Calculated properties

bare (111)-oriented copper surface, C atom (in C4FeO4; bonded to O and Fe; one of 2 alike) of reacted Fe(CO)5 (split into C4FeO4 (on Cu) and CO (on Cu)), coverage 1.14 per nm² by PBEsol ΔSCF on r²SCAN+rVV10 geometries (remark: not checked against measurements; other products may be lower) -> core-level C 1s binding-energy shift (relative to C bonded to O and Fe in gaseous Fe(CO)5, the mean over its unlike such atoms, after adding the adsorbate-free surface's work function) -2.97 eV
single gas-phase pair of neutral Co and Os atoms, lowest electronic state found by scalar-relativistic r²SCAN -> highest occupied molecular orbital (HOMO) energy at r = 1.4 Å -4.08 eV, highest occupied molecular orbital (HOMO) energy at r = 1.5 Å -4.50 eV, highest occupied molecular orbital (HOMO) energy at r = 1.6 Å -4.55 eV, highest occupied molecular orbital (HOMO) energy at r = 1.8 Å -4.68 eV, highest occupied molecular orbital (HOMO) energy at r = 2 Å -4.07 eV
parallel-plate capacitor of wurtzite-type AlN(0001) with both Al(111) plates grounded, 10 cation planes thick, fcc Al strained to fit the film, abrupt single-domain model by r²SCAN+rVV10 (remark: the same calculation in HSE06 missed its lab check; an electrode reconstructed) -> electron Schottky barrier height with polarization pointing away from the interface 2.25 eV, EC − EF at the interface that the polarisation points towards 2.33 eV, hole injection barrier at the electrode from which the polarization points away 2.68 eV, hole Schottky barrier height with polarization pointing toward the interface 2.59 eV
MoSi2 (space group #139), titanium-on-silicon substitution (Ti_{Si}) by r²SCAN -> relaxation volume V_rel calculated with a supercell of 225 lattice sites 5.5 Å^3, minimum interatomic distance between the defect atom and Si 2.61 Å, QTAIM charge of the Ti defect atom 1.33 e
N in bcc Mo (at the Σ3 (110) twist GB), 1.19 solute atoms per nm² by RPBE (remark: the same calculation in r2SCAN missed its lab check) -> segregation energy at the most favorable segregation site, referenced to the lowest-energy bulk Mo site (negative means segregation is favorable) -1.26 eV
gas-phase ion-pair dissociation e⁻ + CF3CH=CHCF3 → CF3CHCCF3⁺ + H⁻ + e⁻, parent molecule: (E)-1,1,1,4,4,4-hexafluoro-2-butene by B2GP-PLYP-D3(BJ)//ωB97X-D3(BJ) (remark: not checked against measurements) -> thermodynamic threshold (T = 0 K) 14.17 eV
atomic H adsorbed on GaN(10-10), with one F on each top Ga and one H on each top N, coverage 1.01 per nm² by RPBE-D3//r²SCAN+rVV10 (remark: not checked against measurements; a self-trapped state could be lower; the gap nearly closes, so it's sensitive to the cell and method) -> adsorption energy (negative if bound) -0.65 eV, ΔE_ads relative to ½ H2(g) 1.64 eV
Ti5Si3 (space group P63/mcm), Na on Ti's site, the lowest of the inequivalent sites by r²SCAN -> Na magnetic moment 0.0 μ_B, Ω_rel 6.9 Å^3, shortest sodium-silicon distance 2.62 Å, shortest sodium-titanium distance 3.11 Å
Pd2Si (space group #189), 0.2 at.% excess Si by PBEsol + dilute-defect thermodynamics (remark: the same calculation in r2SCAN missed its lab check on diffusion in compounds; may not be converged with the cell's size; the crystal distorts easily, so it may depend on the cell) -> Q_eff ∥ c (300 °C, Pd antisite-vacancy pair, formation + migration) 5.44 eV
amorphous In-Ga-O with In:Ga = 2:1, O atom (bonded to 3 In and 1 Ga at 1.95 to 2.30 Å), defect-free, quenched sample 1 by r²SCAN with semicore states (remark: such values missed their lab check; a learned potential made the glass) -> ¹⁷O QCC (C_Q) -1.35 MHz
amorphous InGaZnO4 of low density (5.24 g/cm³), O atom (neighbours In at 2.13 Å (which has 5 O), In at 2.16 Å (5 O), In at 2.17 Å (4 O), In at 2.23 Å (6 O); 3.47 Å from the defect) at an O vacancy (charge +1; the missing O was bonded to 1 In and 2 Zn; nearest metals Zn at 2.0 Å, In at 2.2 Å, Zn at 2.9 Å, Ga at 3.1 Å and Ga at 3.3 Å) by HSE06 on r²SCAN geometries (remark: a learned potential made the glass; it may ionize in a larger cell; this form is never the stable one in HSE06) -> integrated s spin density within the atom's PAW sphere 0.012 electrons, p contribution to the atom's net spin in its projector augmented-wave (PAW) sphere 0.022 electrons
rock-salt MgO, oxygen divacancy (Va_{O}–Va_{O}), charge 0, atom: Mg with 4 O at 2.10 to 2.12 Å, 2.1 Å from the defect by HSE06 ΔSCF on r²SCAN geometries (remark: such values missed their lab check, which had only other elements; the frozen core may make Mg's shifts 10 to 20% too large) -> ΔEB(Mg 2p) relative to the perfect crystal -0.65 eV
SiO2 on 4H-SiC(0001) and (000-1) (model 4), Si vacancy (charge -2; spin moment 2 μB; 3.9 Å into the 4H-SiC from the interface at the C face (000-1) of 4H-SiC; nearest its centre are C at 2.0 Å, C at 2.1 Å and C at 2.1 Å) in a stack by PBEsol on HSE06 geometries (remark: atoms' shifts narrowly missed their lab check; one small model of the interface) -> initial-state C 1s binding energy shift due to the defect, for a single atom 2.0 Å from the defect centre -1.81 eV, initial-state C 1s BE shift due to the defect for the atom with the 3rd highest of 3 distinct values 2.1 Å from its center -1.86 eV, initial-state C 1s BE shift due to the defect for the atom with the 2nd highest of 3 distinct values 2.1 Å from its center -0.85 eV, initial-state ΔBE(C 1s) due to the defect (single atom, highest ΔBE of 3 site types 2.1 Å from defect center) -0.79 eV, mean initial-state Si 2p core-level shift (CLS) in binding energy due to the defect for 4 atoms at 3.0 Å from its centre (lower in value of 2 inequivalent sets there) -1.05 eV, defect-induced ΔEB(Si 2p) (initial state, one atom 3.0 Å from the defect center, higher of 2 distinct values there) -0.92 eV
α-quartz SiO2 (space group P3221), C on O's site next to interstitial Na, charge -1, C1 symmetry, atom: the defect's C, with 3 Si as neighbours by RPBE at r²SCAN's lattice -> Einstein frequency along the stiffest axis (all other atoms fixed) 1029 cm-1
gaseous CF2ClBr, name: bromochlorodifluoromethane by ωB97X-D3(BJ) -> distance between the central C atom and a coordinating F atom 1.334 Å, C–Cl distance 1.754 Å, C–Br distance 1.926 Å, bromine–carbon–chlorine angle 111 °, bromine–carbon–fluorine angle 109 °, minimum bond angle θ(Cl–C–F) 109 °
face-centered cubic Au, N_{i} diffusion, path: the lowest for long-range travel by PBEsol (remark: this method missed its lab check) -> migration barrier at a hydrostatic volumetric strain of -1.5% 0.679 eV, migration barrier at a hydrostatic volumetric strain of +1.5% 0.682 eV, lowest migration barrier over all orientations under -2% biaxial strain in the (111) plane 0.611 eV, lowest migration barrier over all orientations under +2% biaxial strain in the (111) plane 0.602 eV, activation energy for migration in the most favorable orientation, uniaxially stressed along [100] to -1% strain 0.681 eV, activation energy for migration in the most favorable orientation, uniaxially stressed along [100] to +1% strain 0.681 eV
α-Al2O3 (space group #167), cobalt-on-aluminum substitution (Co_{Al}), in its lowest form at each charge by HSE06 (remark: not checked against measurements) -> lowest eigenvalue of the elastic dipole tensor in charge state 0 (positive for lattice expansion) -0.2 eV, middle principal value of the elastic dipole tensor Pij at q = 0 (positive = expands the crystal) -0.1 eV, P1 in the 0 charge state (elastic dipole principal values ordered P1 ≥ P2 ≥ P3, positive for dilatation of the crystal) -0.1 eV
dissociation of adsorbed CH3CHCH2 into adsorbed CH3CHCH and H on Ru(0001) by RPBE//rev-vdW-DF2 -> activation barrier relative to the adsorbed reactant 0.25 eV, Ea,app (from the gas-phase reactant) -0.10 eV
a 3-atom Ir cluster on monolayer MoTe2, unreacted with the surface by r²SCAN+rVV10 (remark: this method missed its lab check; rests on an intact structure that is metastable against reacting with the surface; the flat form isn't level) -> energy of the heaped or upright form less the flat-lying form -0.26 eV
amorphous indium gallium zinc oxide with an atomic ratio of In:Ga:Zn = 3:1:1, Zn atom (neighbours O at 1.91, 1.97, 1.99 and 2.03 Å; nearest metal Ga at 2.89 Å), defect-free, quenched sample 1 by LAK ΔSCF on r²SCAN geometries (remark: not checked against measurements; a learned potential made the glass) -> XPS chemical shift ΔEb of the Zn 2p level relative to its mean in the defect-free film -0.15 eV
reaction SiH3N(CH3)2* → SiH2N(CH3)2* + H* on Co/Si-terminated CoSi(100) precovered with 1.3 iPr-amd per nm², 1.56 nm² cell, iPr-amd: N,N'-diisopropylacetamidinate by harmonic transition-state theory on optB88-vdW//rev-vdW-DF2 (remark: the same calculation in rev-vdW-DF2 missed its lab check on clean surfaces' barriers; it may split as it lands; may be too fast, as any rise to the separated fragments isn't counted) -> log10 of the forward rate constant in s⁻¹ at 200 °C 12.6, log10 of the forward rate constant in s⁻¹ at 300 °C 12.7, log10 of the forward rate constant in s⁻¹ at 400 °C 12.8
Ge on Sn's site in free-standing monolayer SnSe (puckered) by HSE06 (remark: such sites, shapes and spins missed their lab check) -> M_tot (spin only, q = +2) 0.0 μ_B, distance from Ge to the nearest Se atom, charge state q = +2 2.35 Å, Bader charge of the Ge atom in charge state +2 1.07 e, M_tot (spin only, q = 0) 0.0 μ_B, distance from Ge to the nearest Se atom, charge state q = 0 2.50 Å, Bader charge of the Ge atom in charge state 0 0.76 e
EtOH adsorbed on chlorinated monoclinic HfO2(-111), with 2.3 terminal Cl and 6.9 bridging Cl per nm², coverage 0.76 per nm², intact by RPBE-D3//r²SCAN+rVV10 (remark: not checked against measurements) -> adsorption energy (negative if bound) -0.35 eV
single Rh adatom at an Ti-substituted A-type step of Rh(111), with every second edge atom replaced by Ti by PBEsol (remark: the added element's arrangement is assumed) -> step attachment energy at the ascending step edge, relative to the terrace (negative if bound to the step) -1.401 eV
single gas-phase pair of neutral Rh and Te atoms, lowest electronic state found by scalar-relativistic r²SCAN -> highest occupied molecular orbital (HOMO) energy at r = 0.8 Å -4.82 eV, highest occupied molecular orbital (HOMO) energy at r = 0.9 Å -5.50 eV, highest occupied molecular orbital (HOMO) energy at r = 1 Å -5.73 eV, highest occupied molecular orbital (HOMO) energy at r = 1.1 Å -5.23 eV, highest occupied molecular orbital (HOMO) energy at r = 1.2 Å -4.46 eV, highest occupied molecular orbital (HOMO) energy at r = 1.3 Å -4.97 eV
amorphous In-Zn-O with In:Zn = 1:3, Zn atom (neighbours O at 2.00, 2.02, 2.12 and 2.39 Å; H at 1.62 Å; nearest metal Zn at 2.81 Å; 1.62 Å from the defect) at an O vacancy holding two H (charge 0; as two H on metals; the missing O was bonded to 1 In and 3 Zn; nearest metals Zn at 2.1 Å, Zn at 2.1 Å, Zn at 2.3 Å, In at 2.3 Å and Zn at 3.2 Å) by HSE06 on r²SCAN geometries (remark: such values missed their lab check; a learned potential made the glass) -> ⁶⁷Zn NQCC (C_Q) -17.3 MHz, EFG asymmetry parameter η 0.52
gaseous PH2(OMe), name: methoxyphosphine by binary-encounter-Bethe (BEB) theory on Hartree-Fock orbitals with an ωB97M-V threshold (remark: not checked against measurements) -> peak value of the total electron ionisation cross-section Q_ion 8.14 Å², electron kinetic energy at the ionisation cross-section peak (E_peak) 75 eV
(21-30)-plane 180° domain wall of wz-ZnS, an IDB* with a kink every 2½ cells, whose step moves those kinks, at +2% biaxial strain across the polar axis by r²SCAN+rVV10 (remark: not checked against measurements) -> domain wall energy 164.6 mJ/m², barrier to domain-wall propagation by one step, whole wall moving together 77.2 mJ/m², depinning field for rigid motion of the whole domain wall at 0 K 20 MV/cm, change in polarization across the domain wall 122.0 μC cm⁻²
Ta5B6 (space group #65), r2SCAN structure, axes a < c < b by HSE06 -> ρλ along the a axis at constant λ 12.1 ×10⁻¹⁶ Ω m², ρ₀λ product along b (constant mean free path approximation) 13.3 ×10⁻¹⁶ Ω m², (ρ₀λ)_c, constant mean free path 14.0 ×10⁻¹⁶ Ω m², ρ×λ figure of merit (constant mean free path, from the isotropic average of the conductivity tensor) 13.1 ×10⁻¹⁶ Ω m²
adsorbed SiCl on the Si-terminated (111) surface of C54-phase TiSi2 at a preadsorbed Si coverage of 17.6 atoms nm⁻², 1.36 nm² cell by r²SCAN+rVV10//rev-vdW-DF2 (remark: the same calculation in rev-vdW-DF2 missed its lab check on clean surfaces; the surface itself rearranges; the layer rearranges into a lower form than its reference; an adsorbed state may be short-lived; the layer has a lower arrangement that the search missed; the search may have missed a lower arrangement of the layer) -> reaction energy to form it from the gases SiH4, HCl and H2 -1.25 eV, adsorption energy relative to that on the clean surface (positive = destabilized) -0.34 eV
w-AlN:Sc with Sc at 41.7% of cation sites, located in every other (0001) cation plane, stress-free, Al28Sc20N48 cell by r²SCAN+rVV10 (remark: this method missed its lab check) -> high-frequency relative permittivity ε∞ perpendicular to c 5.24, ε∞ (E ∥ c) 5.26
Sn-doped SrTiO3 perovskite (7 Sn replacing Ti per 8 f.u.), one quasi-random cell, stress-free, space group P-1, pseudocubic axes a ≤ b ≤ c by LDA (remark: the same calculation in PBEsol on the r2SCAN+rVV10 structure missed its lab check) -> electronic contribution to the permittivity along a 4.48, optical dielectric constant along the b axis 4.49, optical permittivity ε∞ along c 4.50